| Crystal | System | Theory | Remark | Core-level Mo 3d5/2 binding energy (from the Fermi level, calibrated to one measured line) [eV] | Core-level Mo 3d5/2 binding-energy shift (relative to the substrate's own line) [eV] |
|---|---|---|---|---|---|
| Mo(110)-(2×1) with 0.5 ML of O in threefold hollow sites | surface Mo atom (bonded to O and 10 Mo, and to S of the adsorbate; 1.1 Å below the adsorbate-free surface's top heavy atom) beside intact adsorbed HexSH, surface concentration Γ = 0.89 nm⁻² | PBEsol ΔSCF on r2SCAN+rVV10 geometries | its lab check passed, but had no case like this; at best metastable, as a reacted form is lower | 228.07 | 0.17 |